Computed values

## fcc Ni(100)/TiSi2(010) [Cmcm] junction
r2SCAN+rVV10 results
ideal work of separation: 5.95 J m-2
d_min (film–substrate): 2.30 angstrom
V_CPD: -0.28 eV

## Ia-3 La2O3(110) on Amm2 BaTiO3(010)
r2SCAN+rVV10 with HSE06 band edges results
valence band offset ΔE_v (positive if lower in the substrate): 0.30 eV
conduction band offset ΔE_c (positive if lower in the substrate): 1.70 eV

## interface between Zr0.8Y0.2O1.9 and Ge
dielectric-dependent PBE0 results
remark: a learned potential made the glass; this method failed its lab check
computed band gap of the dielectric: 5.593 eV

## CaF2-type NiSi2(110)/cubic BaSnO3(100) junction
r2SCAN+rVV10 results
d_min (film–substrate): 1.69 angstrom
interfacial dipole energy: 0.41 eV

## orthorhombic Pd3S(001)/TiO2(101) [I4_1/amd] interface
r2SCAN+rVV10 with HSE06 band edges results
remark: this method failed a lab check: a barrier's change between two metals on one substrate
n-SBH: 0.23 eV
p-SBH: 3.36 eV

## face-centered cubic Rh(100)/scheelite-type CaZnF4(001) interface
r2SCAN+rVV10 with HSE06 band edges results
remark: this method failed a lab check: a barrier's change between two metals on one substrate
n-SBH: 2.47 eV
p-SBH: 5.35 eV

## P63/mmc SrCuAs(10-10) on Pm-3m SrZrO3(100)
r2SCAN+rVV10 with HSE06 band edges results
valence band offset ΔE_v (positive if lower in the substrate): 3.65 eV
conduction band offset ΔE_c (positive if lower in the substrate): -0.68 eV

## cubic Cu3Au(111)/rhombohedral In6WO12(0001) junction
r2SCAN+rVV10 results
d_min (film–substrate): 1.93 angstrom
interfacial dipole energy: 0.20 eV